Simulation summary

Crystal & Space group & Theory & Result \\
\hline
GeO6Si2 & C222, no. 21 & MACE-MPA-0 (machine-learned potential) & volume 14.8 Å³ per atom \\
Mn3CuN (manganese copper nitride) & P-4m2, no. 115 & AM05 & net moment 0.00 μB per atom \\
yttrium scandium aluminum phosphide (YScAl2P4) & R-3m, no. 166 & PET-OMAD-S (machine-learned potential) & bulk modulus 98 GPa \\
monoclinic copper germanium sulfide & - & LDA & volume 17.5 Å³ per atom \\